When the reaction Ru(PhEt)* → Ru* + PhEt* on Ru(10-11) (PhEt: ethylbenzene) is calculated with rev-vdW-DF2 (remark: this method puts whole depositions too far uphill), the reaction energy for separately adsorbed reactants and products is -0.41 eV.
We ran optB88-vdW//rev-vdW-DF2 on the reaction MoOCl4* + SiH3* → MoOCl3* + SiH3Cl* on Si-terminated hexagonal MoSi2(10-11) (remark: this method puts whole depositions too far uphill) and found that its reaction energy for separately adsorbed reactants and products is 0.01 eV.
When the reaction Mo((CH3)3CN)2(N(CH3)2)2(NH)* → Mo((CH3)3CN)2(N(CH3)2)(NH)* + N(CH3)2* on Mo/N-terminated β-Mo2N(001) is calculated with optB88-vdW//rev-vdW-DF2 (remark: this method puts whole depositions too far uphill; the program warned about an electronic state), the reaction energy for separately adsorbed reactants and products is -1.51 eV.
When the reaction Al(N(CH3)2)* → Al* + N(CH3)2* on Al/Ni-terminated NiAl(110) precovered with 6.4 O per nm² (0.94 nm² cell) is calculated with r2SCAN+rVV10//rev-vdW-DF2 (remark: this method puts whole depositions too far uphill; the search may have missed a lower arrangement of the layer), the reaction energy for separately adsorbed reactants and products is 0.98 eV.
We ran r2SCAN+rVV10 on the reaction Na-O + H2O → Na-OH + H-O of one molecule with one Na-O bond in Na₂Si₂O₅ in the amorphous state (a single bond of length 2.48 Å selected for low TS energy, target Na bound to 4 O, departing O bound to 1 Si plus 3 Na at 96°, 120° and 121° from the bond) (remark: this method missed its lab check on reaction energies; a learned potential made the glass; other bonds change too; the search is unsure in glasses with a metal; includes a lasting rearrangement of the glass) and found that its reaction energy relative to the gas-phase molecule and the pristine glass (negative = exothermic) is -0.82 eV.
We ran optB88-vdW//r2SCAN+rVV10 on the reaction Ru(EtCp)2 → Ru(EtCp)* + EtCp* (Ru(EtCp)2 = bis(ethylcyclopentadienyl)ruthenium) on wz-CoO(0001) with 5.7 bridging OH nm⁻², as a model of the native oxide on cobalt (1.40 nm² supercell) (remark: not checked against measurements; this method nearly closes the oxide's gap) and found that its reaction energy to the adsorbed products relative to the separated reactants (annealed surface) is 0.42 eV.
When CH₃NCCH₂* → CH₂CNCH₂* + H* on the Al-terminated RuAl(100) surface is calculated with r2SCAN+rVV10//rev-vdW-DF2 (remark: not checked against measurements), the reaction energy for separately adsorbed reactants and products is 0.41 eV.
When the reaction N-H* + SiH3Cl → N-SiH2Cl* + H2 on a-Si₃N₄ with an areal density of 4.3 per nm² for NH₂ and 4.3 per nm² for NH (1.16 nm² supercell) is calculated with r2SCAN+rVV10 (remark: not checked against measurements; its edge-sharing tetrahedra may be unusually reactive; one patch of a glass that a learned potential made; other bonds change too; the slab has a lower form), the reaction energy to the adsorbed products, relative to the separated reactants is -1.16 eV, the E(separated products) − E(separated reactants) is -1.07 eV and the ΔE_des (gaseous product) is 0.09 eV.
We ran RPBE//rev-vdW-DF2 on the reaction CH3CH* → CH2CH* + H* on Mo(110) (remark: not checked against measurements) and found that its reaction energy for separately adsorbed reactants and products is -0.55 eV.
When the reaction Mo(NMe2)3* + H2 → MoH(NMe2)2* + HNMe2 on OH-terminated a-SiO₂ (4.1 groups/nm²) following O–H* + Mo[N(CH3)2]4(g) → O–Mo[N(CH3)2]3* + HN(CH3)2(g) (1.45 nm² supercell) is calculated with r2SCAN+rVV10 (remark: not checked against measurements; one patch of a glass that a learned potential made; the slab has a lower form), the reaction energy to the adsorbed products, relative to the separated reactants is 0.08 eV.
We ran RPBE//rev-vdW-DF2 on the reaction AlClF2* → AlF2* + Cl* on Al-terminated Al3Ti(110) (remark: this method puts whole depositions too far uphill) and found that its reaction energy for separately adsorbed reactants and products is 0.35 eV.
We ran rev-vdW-DF2//r2SCAN+rVV10 on the reaction Mo(CO)6 → Mo(CO)5* + CO at a full inhibitor layer of (dimethylamino)trimethylsilane (bound by SiMe3(NMe2) + H* → SiC3H9* + C2H7N; 2.7 per nm²) on amorphous Al₂O₃ with 7.2 OH per 100 Å² of surface (1.11 nm² supercell) (remark: not checked against measurements; one patch of a glass that a learned potential made; the separated products may be too high; the slab has a lower form) and found that its E(separated products) − E(separated reactants) is 1.69 eV.